Computed values

r2SCAN gives TbCmV2O8 (I-4m2) an E_f of -3.24 eV per atom. r2SCAN+rVV10 predicts that La5BaSb6 (C2/m) has a calculated band gap with SOC of 0.00 eV. r2SCAN+rVV10 predicts that In2CoLaTe (P4/mmm) has a density of states at the Fermi level with spin-orbit coupling of 0.19 per eV per atom. r2SCAN+rVV10 gives SnZrSe4 (Imm2) a mdh* of 1.2 m_0, an effective valence band density of states (300 K) of 3.2e+19 per cm³ and a VB1–VB2 splitting of 0.51 eV. r2SCAN gives Al7Cu2Y3 (R-3m) an average imaginary part of the interband relative permittivity (800–2500 nm) of 28. r2SCAN+rVV10 gives the Mössbauer signal from 237Np nuclei in Np2BiRb3Te6 (C2/m) a Np isomer shift δ (vs. NpAl2) of 25 mm/s. r2SCAN+SOC predicts that MoBa3O6 (R-3) has a valence-band spin splitting of 0.00 meV, a spin-splitting parameter α of the valence band of 0.00 eV Å, a spin splitting of the conduction band of 0.00 meV and a spin-splitting coefficient αCB of 0.00 eV Å. r2SCAN+rVV10 gives C9H7BrCuN3O2 (P-1) a first-neighbor distance r(O–H) of 1.02 angstrom, a first-neighbor distance r(C–H) of 1.08 angstrom, a first-neighbor distance r(C–O) of 1.24 angstrom, a first-neighbor distance r(C–N) of 1.31 angstrom, a dNN(C–C) of 1.38 angstrom and a first-neighbor distance r(Cu–N) of 1.92 angstrom. r2SCAN gives Rh2Y2La3 (C2/m) a reflectivity (450 nm) of 48 %, a reflectivity (550 nm) of 52 %, a reflectivity (633 nm) of 54 % and a reflectivity (650 nm) of 55 %. r2SCAN predicts that Ta2La2O5Se2 (I4/mmm) has a C_abs/V of a small sphere in water (400–700 nm) of 5.7 μm²/μm³ and a C_abs/V of a small sphere in water (700–1350 nm) of 22 μm²/μm³. r2SCAN predicts that NiCoP (P4/nmm) has a Vzz(Co) of -0.48 ×10²¹ V/m², an EFG asymmetry (Co) of 0.00, a magnitude of the Co quadrupole coupling constant of 4.85 MHz, a maximum cobalt nuclear quadrupole resonance (NQR) frequency of 1.04 MHz, a Vzz(Ni) of 2.11 ×10²¹ V/m² and an EFG asymmetry (Ni) of 0.00. r2SCAN+rVV10 predicts that Y4GePTe2 (P2/m) has an avg. Bader vol. (Y) of 16.2 Å^3, an avg. Bader vol. (Ge) of 34.8 Å^3, an avg. Bader vol. (P) of 32.5 Å^3 and an avg. Bader vol. (Te) of 39.9 Å^3. r2SCAN predicts that Ga3Rh2Y3 (Cmcm) has a first-neighbor distance r(Rh–Ga) of 2.47 angstrom and a first-neighbor distance r(Y–Ga) of 3.00 angstrom. r2SCAN gives Zn2PtCa2 (C2/c) a shear modulus of 19.0 GPa, a Young's modulus (Y) of 50.7 GPa, a lateral contraction ratio ν of 0.33, a crystal density of 6.24 g/cm³, a bulk modulus of elasticity of 48.3 GPa and a universal anisotropy index (5G_V/GR + KV/KR − 6) of 4.5. r2SCAN predicts that MnNiSi2 (Cm) has a magnitude of the Ni quadrupole coupling constant of 7.90 MHz and a maximum nickel nuclear quadrupole resonance (NQR) frequency of 3.95 MHz. r2SCAN+SOC predicts that Cd2HgSrF8 (Pmmm) has a valence-band spin splitting of 0.00 meV, a spin-splitting parameter α of the valence band of 0.00 eV Å, a spin splitting of the conduction band of 0.00 meV and a spin-splitting coefficient αCB of 0.00 eV Å. r2SCAN gives Ga3Pt2PdSc3 (P-62m) a CIELAB lightness L* of 80, a CIE a* of -3, a color parameter b* of 8 and a C*ab of 9. r2SCAN+rVV10 predicts that MgIn2S4 (magnesium indium sulfide) (R-3m) has a Vzz(Mg) of 0.26 ×10²¹ V/m², an EFG asymmetry (Mg) of 0.00, a magnitude of the Mg quadrupole coupling constant of 1.26 MHz, a maximum magnesium nuclear quadrupole resonance (NQR) frequency of 0.378 MHz, a Vzz(In) of -11.3 ×10²¹ V/m² and an EFG asymmetry (In) of 0.00. r2SCAN predicts that Ag3F5 (C2/m) has a plasma energy ħω_p of 0.81 eV, an rms Fermi velocity ⟨v_F²⟩^(1/2) of 1.22 ×10⁵ m/s, an interconnect figure of merit ρλ of 97.3 ×10⁻¹⁶ Ω m², a minimum plasma frequency of 0.57 eV, a max. plasma freq. of 0.94 eV and a ρλ product along the best axis of 72.8 ×10⁻¹⁶ Ω m². r2SCAN predicts that Fe4Mn2GeSi (P-4m2) has a volume of 12.0 Å³/atom. HSE06 gives CrAlS3 (Cmc2_1) a calculated E_gap of 2.11 eV. r2SCAN predicts that HgLa2C2 (C2/c) has a number of electrons in occupied 5d states per La atom of 2.1, a DOS-weighted average of E − EF over occupied La 5d states of -2.52 eV, a number of electrons in occupied 4f states per La atom of 0.2, a DOS-weighted average of E − EF over occupied La 4f states of -2.23 eV, a number of electrons in occupied 5d states per Hg atom of 9.9 and a DOS-weighted average of E − EF over occupied Hg 5d states of -7.64 eV. r2SCAN+rVV10 gives KEu2Cl6 (P-31m) a DOS-weighted average of E − EF over occupied Cl 3p states of -3.06 eV. r2SCAN+rVV10 predicts that Rb3SiTe3 (C2/m) has a formation energy relative to the convex hull of 0.0 meV/atom, an atomisation energy per atom of 3.10 eV per atom, a crystal density of 3.94 g/cm³ and a spin-orbit-corrected formation energy per atom of -0.977 eV per atom.